DFT results

single Ir adatom on 1.5% biaxially tensile-strained Au(111) / transition-state theory on RPBE with r²SCAN+rVV10's prefactor (remark: not checked against measurements; functionals disagree on its spin) / rate per path of hopping in the easiest direction (25 °C): 1.6e+10 s⁻¹ / rate per path of hopping in the easiest direction (100 °C): 4.5e+10 s⁻¹
a single Au adatom on monolayer MoS2 under 1.5% of biaxial tension / transition-state theory on rev-vdW-DF2 (remark: the same calculation in r2SCAN+rVV10 missed its lab check on barriers; the prefactor is assumed, and may be tenfold off; only a scale, as the barrier is under 3 kT) / rate per path of hopping in the easiest direction (25 °C): 1.1e+12 s⁻¹ / rate per path of hopping in the easiest direction (100 °C): 1.9e+12 s⁻¹ / rate per path of hopping in the easiest direction (250 °C): 4e+12 s⁻¹ / rate per path of hopping in the easiest direction (400 °C): 6.5e+12 s⁻¹